gallium(III) selenide (Ga2Se3) (I4_1md, no. 109); HSE; calculated least direct gap 2.81 eV; calculated band gap with spin-orbit coupling 2.71 eV [experimental value: Ga2Se3 (α, sphalerite, F-43m): smallest direct gap 2.1 eV; Ga2Se3 (β, Cc): band gap 1.98 eV (300 K, electrical)]
F4 Hg1 K1 (I4/mcm, no. 140); HSE; calculated least direct gap 2.39 eV; calculated band gap with spin-orbit coupling 2.30 eV
Br6 Na1 Pu1 Rb1 (P-31c, no. 163); HSE; calculated least direct gap 2.28 eV
Cs3RbAu2P2 (Pm); HSE; calculated least direct gap 1.38 eV; calculated band gap with spin-orbit coupling 1.22 eV; calculated least direct gap with spin-orbit coupling 1.32 eV